DFT (r2SCAN) predicts that the (310) surface plane of Sc4Os3In in P4/mmm has a surface energy of 1.9 J/m2.
r²SCAN+rVV10 predicts that the (210) surface plane of Cs2CaMgF6 in Pm-3m has a surface energy of 0.7 J/m2.
DFT (r2SCAN) gives the (12-32) surface of Sc2CuAl3 in R-3m a surface energy of 1.6 J/m2.
DFT (r2SCAN) gives the (111) surface of Ca2CO4 in Pnma a surface energy of 0.7 J/m2.
DFT (r2SCAN) gives the (10-11) surface plane of Cr3N4 in P-6m2 a surface energy of 1.8 J/m2.
DFT (r2SCAN) predicts that the (100) surface plane of YZnWO5 in Pbam has a surface energy of 0.8 J/m2.
DFT (r2SCAN) gives the (0001) surface of C51O in R3 (remark: may be polar) a surface energy of 3.5 J/m2.
DFT (r2SCAN) gives the (110) surface of monoclinic Cu2SiS3 in Cc a surface energy of 0.4 J/m2.
DFT (r2SCAN) gives the (001) surface plane of Ba2Ti3O8 in Cmmm a surface energy of 0.9 J/m2.
DFT (r2SCAN) predicts that the (12-32) surface of BaCu6HgIn6O14 in R-3 has a surface energy of 0.7 J/m2.
DFT (r2SCAN) gives the (100) surface plane of Hg4BeSe5 in I-4 a surface energy of 0.2 J/m2.
DFT (PBEsol) predicts that the (11-23) surface of corundum-type Ti2O3 in R-3c has a surface energy of 1.5 J/m2.
r²SCAN+rVV10 predicts that the (10-12) surface plane of Cd4(BH4)I7 in P3m1 has a surface energy of 0.2 J/m2.
DFT (PBEsol) predicts that the (0001) surface plane of Ti2Al2N in P-3m1 has a surface energy of 1.1 J/m2.
DFT (r2SCAN) gives the (211) surface of Ca2LaYGa2O8 in Pmc21 a surface energy of 1.1 J/m2.
DFT (r2SCAN) predicts that the (10-1) surface plane of Li7CuHf4O12 in P2 has a surface energy of 1.0 J/m2.
DFT (r2SCAN) predicts that the (101) surface plane of SrLaCuS3 in Pnma has a surface energy of 0.7 J/m2.
DFT (r2SCAN) predicts that the (001) surface plane of Rb2SiO3 in Cmce has a surface energy of 0.3 J/m2.
DFT (r2SCAN) gives the (103) surface plane of TiWFe4Al2 in P4/mmm (NM calculation) a surface energy of 3.7 J/m2.
DFT (r2SCAN) predicts that the (010) surface plane of Cs2Li2CuGaSe4 in C222 (remark: may be polar) has a surface energy of 0.8 J/m2.
DFT (LDA) predicts that the (0001) surface plane of Zr7W2Ge2C8 in P6_3/mmc has a surface energy of 1.7 J/m2.
DFT (r2SCAN) gives the (130) surface of Ta5Ag in Cmmm a surface energy of 2.4 J/m2.
DFT (r2SCAN) gives the (112) surface plane of ScIn2GaO6 in Pna2_1 a surface energy of 1.3 J/m2.
r²SCAN+rVV10 gives the (011) surface plane of Bi2B3Br3 in P1 (remark: may be polar) a surface energy of 0.2 J/m2.
DFT (r2SCAN) predicts that the (1-10) surface plane of LuWO4Cl in P-1 (remark: perhaps lowered by a distortion) has a surface energy of 0.5 J/m2.
DFT (r2SCAN) gives the (001) surface of CrB-type ZrAl in Cmcm a surface energy of 1.8 J/m2.
DFT (r2SCAN) gives the (0001) surface plane of KHf2TiN4 in R3m a surface energy of 0.6 J/m2.
DFT (r2SCAN) predicts that the (110) surface plane of Ag2MgGeS4 in I-4 has a surface energy of 0.6 J/m2.
DFT (r2SCAN) gives the (101) surface plane of SrSbO3 in P2_1/c (remark: perhaps lowered by a distortion) a surface energy of 0.3 J/m2.
DFT (r2SCAN) predicts that the (001) surface plane of Cu4Sc5Zr10N20 in C2/m has a surface energy of 1.0 J/m2.
r²SCAN+rVV10 gives the (0001) surface plane of 1T-TiTe2 in P-3m1 a surface energy of 0.2 J/m2.
r²SCAN+rVV10 gives the (001) surface plane of GaAl4N5 in P2_1 a surface energy of 2.6 J/m2.